DFT results

## Zn2SnGeO6 in R3, -1.5% uniaxial strain along [0001]
GGA-PBEsol results
mean transverse strain: 0.378 %

## AgPdRb₂F₆ in I4/mmm, -2% [001] uniaxial strain
GGA-PBEsol results
mean transverse strain: 0.439 %

## In2PAs in P-4m2, +1.5% uniaxial strain along [001]
GGA-PBEsol results
mean transverse strain: -0.498 %

## ordered PbS₀.₂₅Se₀.₇₅ in P4/mmm, -1.5% [001] uniaxial strain
GGA-PBEsol results
mean transverse strain: 0.101 %

## AlInNSb in P3m1, +2% [0001] uniaxial strain
GGA-PBE results
mean transverse strain: -0.533 %

## WP (tungsten phosphide) in P-6m2, +1% [11-20] uniaxial strain
GGA-PBE results
mean transverse strain: -0.260 %

## In₂EuSi₂ in P4mm, +2.4% [001] uniaxial strain
GGA-PBEsol results
mean transverse strain: -0.423 %

## stannite-type copper manganese tin sulfide, +1.5% [100] uniaxial strain
GGA-PBE results
remark: doubtful
mean transverse strain: -0.564 %

## K4SbTaO6 in P3, -1.5% uniaxial strain along [0001]
GGA-PBE results
mean transverse strain: 0.028 %

## In3GaS6 in R3, -0.75% uniaxial strain along [11-20]
GGA-PBE results
mean transverse strain: 0.273 %

## Sc2In2AlN5 in I4mm, +2.4% uniaxial strain along [001]
GGA-PBE results
mean transverse strain: -0.632 %

## 27R-SiC in R3m, +0.8% uniaxial strain along [11-20]
GGA-PBEsol results
mean transverse strain: -0.124 %